{"compound": "copper mercury oxide (Cu2HgO4)", "space_group": "P-1", "method": "HSE06", "calculated band gap [eV]": 1.5}
{"compound": "Ta2Y2O5N2", "space_group": "I4_122", "method": "r²SCAN", "formation energy [eV per atom]": -2.9}
{"compound": "CdBa2TeO6", "space_group": "I4/m", "system": "(101)-oriented surface, against: water", "method": "band alignment (HSE06, as a correction to r²SCAN+rVV10)", "remark": "about 1.7 eV less on a face of like energy", "margin for making hydrogen at pH 7 by HSE06 [eV]": 1.64}
{"compound": "MoPd", "space_group": "P4/nmm", "system": "no spin", "method": "r²SCAN", "formation energy [eV per atom]": 0.0}